Calculated properties

| Compound | Case | Functional | Remark | Result |
|---|---|---|---|---|
| SiH2Cl2(ads) on (Ni,Si)-terminated NiSi(111) with Cl preadsorbed at 6.9 nm⁻² | in-plane cell area 1.16 nm² | r2SCAN+rVV10//rev-vdW-DF2 | the same calculation in rev-vdW-DF2 missed its lab check on clean surfaces | ΔE_ads (negative for stable adsorption) -0.38 eV; weakening of adsorption relative to the clean surface (positive if weaker) 0.04 eV |
| Mn in place of Zn at the 180° domain wall on (21-30) in wurtzite ZnO | an IDB* with a kink every 2½ cells, whose step moves those kinks, charge 0, one defect per 89 Å² of wall | LDA on r2SCAN+rVV10 geometries | not checked against measurements | barrier to the wall stepping through the defect in the more favourable direction 0.490 eV; E_a for the wall step through the defect, harder direction 0.490 eV; overall migration barrier of the domain wall past the defect in the easier direction 0.546 eV; overall migration barrier of the domain wall past the defect in the harder direction 0.562 eV; domain-wall motion barrier without the defect, for the same wall area 0.524 eV |
| Ti(CH2) adsorbed on Si/Ti-terminated Ti5Si3(0001) | - | rev-vdW-DF2 | the program warned about an electronic state | nearest-neighbour distance from adsorbate Ti to surface Ti 2.52 angstrom; minimum adsorbate–surface Ti–Si distance 2.53 angstrom; minimum adsorbate–surface C–Si distance 1.95 angstrom; minimum adsorbate–surface C–Ti distance 2.22 angstrom; minimum adsorbate–surface H–Ti distance 1.99 angstrom; adsorbate Ti–C bond length 2.26 angstrom |
| gaseous ReO3H | name: hydridotrioxorhenium | binary-encounter-Bethe (BEB) theory on G0W0 levels//ωB97X-D3(BJ) | not checked against measurements | σ_max (total electron-impact ionization) 9.05 Å²; energy of the electron-impact ionisation cross-section maximum 94 eV |